First-principles data

formula, symmetry, method, remark, mixing enthalpy with respect to Pm GeSi₅N₈ and Pm GeSn₅N₈ [meV/atom]
GeSn3Si2N8, Pm, WC, doubtful: it includes the strain energy of another functional's geometry, 71.90
ordered Ge₀.₅Sn₀.₅Si₂N₄, "Pm, monoclinic", r2SCAN meta-GGA, doubtful: it includes the strain energy of another functional's geometry, 68.81
GeSn4SiN8, Pm, DFT (PBE), -, 38.27